First-principles data

[r2SCAN+rVV10] acetic acid adsorbed on bare Nb(110), coverage 0.81 per nm², intact (remark: at best metastable, as a reacted form is lower in r2SCAN+rVV10): shortest O_ads–Nb_surf bond distance = 2.19 angstrom, shortest C_ads–Nb_surf bond distance = 2.26 angstrom, largest change in d(C–O) from the free to the adsorbed molecule = 0.208 angstrom, largest change in d(C–H) from the free to the adsorbed molecule = 0.008 angstrom, largest change in C-C bond length on adsorption = 0.001 angstrom